Computed values

[AM05] Y5Si3 [P63/mcm]: electronic DOS in a window of about ±0.4 eV centered on the Fermi energy = 0.686 states/eV per atom